(110)-oriented aluminum with 6.7 × 10¹⁴ bromine atoms/cm² added to its bare surface, recoil ejection of AlBr from the surface, outward-normal kick to the whole AlBr group incl. shared ligands, 7 Al-Al, 1 Al-Br and 1 Br-Al bonds to the surface, Al 2.24 Å below the highest atom, 0.90 nm² cell, 0 K, single trajectory at 3.651 eV recoil by r2SCAN molecular dynamics -> surface-normal KE of AlBr at 22.71 fs 2.86 eV, surface-normal KE of AlBr at 46.06 fs 1.95 eV, surface-normal KE of AlBr at 71.76 fs 1.86 eV, surface-normal KE of AlBr at 102.48 fs 1.76 eV, surface-normal KE of AlBr at 129.75 fs 1.53 eV, surface-normal KE of AlBr at 160.92 fs 1.22 eV